First-principles data

[r2SCAN+rVV10//rev-vdW-DF2] CH2C(CH)N(a) → CHC(CH)N(a) + H(a) on the Mo(111) facet (remark: not checked against measurements): reaction energy with each species adsorbed separately = -0.26 eV
[optB88-vdW//rev-vdW-DF2] the reaction Ru(chd)(CO)3* → Ru(CO)3* + chd* on Ru(10-15), chd: 1,3-cyclohexadiene (remark: this method puts whole depositions too far uphill): reaction energy with each species adsorbed separately = -1.79 eV